Simulation summary

crystal	space group	theory	formation enthalpy [eV per atom]	experiment
ThCu4Au	No. 216	DFT (PBEsol)	-0.3	-
CaThV2O8	No. 119	DFT (r2SCAN)	-3.2	-
sodalite-type Ca4Al6O13	-	DFT (r2SCAN)	-3.3	-
PbTe2	No. 140	DFT (r2SCAN)	-0.3	-
RbFeCl4	No. 62	r²SCAN+U+rVV10	-1.5	-
CsNb6S8	No. 147	DFT (r2SCAN)	-1.4	-
HfTi2N2	No. 71	DFT (r2SCAN)	-1.7	-
AgAsO3	P-1	r²SCAN+rVV10	-1.0	-
smithsonite (ZnCO3)	No. 167	hybrid DFT (HSE06)	-1.5	formation enthalpy = -812.5 kJ/mol (smithsonite, 298.15 K)
YNiC2	No. 38	DFT (r2SCAN)	-0.4	-
YCuOSe	No. 129	HSEsol	-2.2	-
Y5S4	No. 87	DFT (PBEsol)	-1.9	-
V4SiC2	No. 63	DFT (r2SCAN)	-0.6	-
CdZn4Se5	I-4m2	hybrid DFT (HSE06)	-0.8	-
Y6CoTe2	No. 38	DFT (r2SCAN)	-0.7	-
GaAlTe3	Cc	DFT (r2SCAN)	-0.5	-